Crystal & System & Functional & Remark & FS segregation energy with the solute staying at the site exposed by cleavage, substitutional site in bulk Cu as zero (negative = bound) [eV] \\
\hline
molybdenum at the Σ5 (310)[001] symmetric tilt grain boundary in fcc copper & one solute per 0.81 nm² of boundary area & DFT (r2SCAN) & not checked against measurements & 0.33 \\